DFT results

Formula	Symmetry	Method	ω_max(Γ) without LO-TO splitting [cm⁻¹]	min. optical phonon freq. [cm⁻¹]	ν(Y) for oscillation in unison with its own images [cm⁻¹]
Tb5YN4	P-3m1, no. 164	r2SCAN	520	25	166